Simulation summary

r2SCAN + transition-state theory run on H interstitial defect in amorphous InGaZnO4, cooling rate = 3 K/ps (remark: a learned potential made the glass; the activation energy is too high, to judge by measurements) finished: standard deviation across samples of the Arrhenius activation energy of defect diffusion, charge state +1, 100 to 400 °C = 0.13 eV
HSE06 + transition-state theory with r2SCAN prefactors run on oxygen vacancy (V_O) in amorphous gallium zinc oxide with Ga:Zn = 1:5 (remark: a learned potential made the glass; not checked against measurements) finished: standard deviation across samples of the Arrhenius activation energy of defect diffusion, charge state +2, 100 to 400 °C = 0.14 eV